Calculated properties

Q: What does PBE give for AlTiBi2O6 (space group P4/mmm) (at 3 GPa)?
A: The calculated VBM–CBM gap is 0.00 eV.